DFT results

CO2Sc3 [Immm] | DFT-r2SCAN | bulk modulus B 182 GPa
As10Bi6O23 [P1] | DFT-r2SCAN | bulk modulus B 23 GPa
CdO6Sr2Te [P2_1/c] | DFT-r2SCAN | bulk modulus B 129 GPa
Mn5O24P6Ti [P1] | r2SCAN+U | bulk modulus B 131 GPa
αII-O5PV | r2SCAN+rVV10 | bulk modulus B 56 GPa
lambda-CoO2 | DFT-r2SCAN | bulk modulus B 115 GPa
K4Cu3NiS5 [Pm] | DFT-r2SCAN | bulk modulus B 20 GPa
CsRh8Sb5 [P4/mmm] | DFT-r2SCAN | bulk modulus B 70 GPa
Ni3O8V2 [Pmna] | r2SCAN+U | bulk modulus B 145 GPa; vs lab value: Ni3O8V2 (orthorhombic kagome staircase): bulk modulus 139 GPa (powder, 298 K, third-order Birch-Murnaghan fit, hydrostatic data to 7.6 GPa, high-pressure XRD)
Nd2NiO4 [Immm] | r2SCAN+U | bulk modulus B 148 GPa
K2NiF4-type CoO4Sr2 | DFT-r2SCAN | bulk modulus B 130 GPa
Sc6O5F8 [Cm] | r2SCAN+rVV10 | bulk modulus B 49 GPa